Simulation summary

compound  space group  theory  result
BeMn₃O₄  P4̄3m  r2SCAN  formation energy from the elements -2.11 eV per atom
Pd7Al  Fm-3m  PBE  net spin moment 0.00 μB per atom
Hf₂Sn₃O₁₀  C2/m  r2SCAN  net spin moment 0.00 μB per atom
Y2BeB2O7  P-421m  HSE06  computed bandgap 7.10 eV